Ni₇SnP₂ [No. 139] by DFT (r2SCAN) => formation energy -0.41 eV/atom
Sr₄PSe₂Cl [No. 139] by r2SCAN+rVV10 => formation energy -2.19 eV/atom
AgSe₃I [No. 53] by r2SCAN+rVV10 => formation energy -0.12 eV/atom
FeCo4Ga [C2/m] by DFT (r2SCAN) => formation energy -0.11 eV/atom
ZrMnSb₂ [No. 164] by DFT (r2SCAN) => formation energy -0.55 eV/atom
V₃PtBe₈ [No. 156] by DFT (r2SCAN) => formation energy -0.39 eV/atom
YPdIn₆ [No. 123] by DFT (r2SCAN) => formation energy -0.31 eV/atom
Ca2LaCu4Ga2 [C2/m] by DFT (r2SCAN) => formation energy -0.32 eV/atom
BaSr2CaS4 [P2/m] by r2SCAN+rVV10 => formation energy -2.43 eV/atom
Sr2RuGaN [P4/mmm] by DFT (r2SCAN) => formation energy -0.44 eV/atom
Ba2Sr4As3O2 [I4/mmm] by r2SCAN+rVV10 => formation energy -1.92 eV/atom
ErS [Fm-3m] by DFT (r2SCAN) => formation energy -2.24 eV/atom